First-principles data

In1 N2 Sc1 in P-4m2 by HSE -> computed maximum gap around the Fermi energy 2.323 eV, computed ε(lowest unoccupied) − ε(highest occupied) 2.323 eV